elpasolite Cs₂F₆LaNa
functional: r2SCAN shifted to the HSE06 gap
n∞: 1.50
clamped-ion dielectric permittivity ε(∞): 2.26
index of refraction n for 589 nm light: 1.51
Abbe number: 83
direct-transition absorption onset at α = 1 × 10⁴ cm⁻¹: 9.17 eV
calculated excess of the optical onset over the energy gap: 0.39 eV